DFT results

- transition state for the gas-phase ligand-exchange reaction ReCl5 + Zn(C2H5)2 → Re(C2H5)Cl4 + Zn(C2H5)Cl, triplet path: ωB97X-V Re-Cl distance (breaking bond) 2.33 Å, Re-Cl Mayer bond order (breaking bond) 0.95, Zn-C distance (breaking bond) 1.98 Å, Zn-C Mayer bond order (breaking bond) 0.89, Re-C distance (forming bond) 3.33 Å, Re-C Mayer bond order (forming bond) 0.11